Task: estimate the GFN1-xTB (tight binding) result for AlSi5Ge6 (Cm) (middle pair).
Answer: pair binding energy (negative = bound) 0.198 eV